Calculated properties

[RPBE] MgTeO4 (No. 65), compare: structure: volume in RPBE = 12.07 Å³ per atom, formation energy in RPBE = -1.367 eV per atom
[HSE06] K4P3H7 (No. 146): calculated band gap = 3.8 eV
[r²SCAN] Cu3Al (Pmmn): net magnetic moment = 0.0 μB per atom
[PBEsol] LaNi2GeP (No. 107): phonon-limited resistivity at 300 K along the best direction = 14.38 μΩ cm, ratio of the highest to the lowest resistivity by direction = 2.18, phonon-limited resistivity at 77 K by Ziman's formula = 3.74 μΩ cm, rise of the phonon-limited resistivity with temperature at 300 K = 0.36 % per K, Drude lifetime of the electrons at 300 K = 11.1 fs, plasma energy in PBEsol = 4.43 eV
[HSE06] CaCdSn2O6 (No. 44): net magnetic moment = 0.0 μB per atom
[HSE06] Hg2Nb2O7 (Ima2): calculated least direct gap = 2.74 eV, calculated band gap with spin-orbit coupling = 2.00 eV [experiment: Hg2Nb2O7 (Fd-3m): band gap = 1.8 eV (n-type electrode)]
[r2SCAN+rVV10] rock-salt zirconium monosulfide: net magnetic moment = 0.0 μB per atom
[r²SCAN] NiPtCuAl (No. 129): volume = 13 Å³ per atom